compound & symmetry & method & result \\
\hline
tetragonal GaIn2Mg & P4/nmm, No. 129 & DFT (PBE) & volume per atom 23.6 A^3/atom \\
YNb4C5 & R-3m & DFT (r2SCAN) & volume per atom 12.0 A^3/atom \\
orthorhombic CrLi2O4Ti & Imma, No. 74 & r2SCAN+rVV10 & formation energy -2.66 eV atom⁻¹ \\
monoclinic F6GdRb3 & P21/c, No. 14 & DFT (r2SCAN) & mass per unit volume 4.13 g/cm³; E_coh 4.67 eV atom⁻¹ \\
triclinic PbRa2S5Sn2 & P-1, No. 2 & hybrid DFT (HSE06) & calculated Eg 2.06 eV \\
brannerite-type manganese metavanadate & - & r2SCAN+rVV10 & shear modulus 55 GPa; Young's modulus 140 GPa \\
MnCoGa & P3m1 & DFT (r2SCAN) & maximum on-site magnetic moment 3.29 μB; μ0M 0.33 T; absolute DOS spin polarization at EF 62 %; ferromagnetic stabilization energy relative to the lowest competing magnetic order -17 meV per magnetic atom \\
tetragonal In3Rb2 & I4/mmm, No. 139 & DFT (r2SCAN) & volume per atom 38.1 A^3/atom \\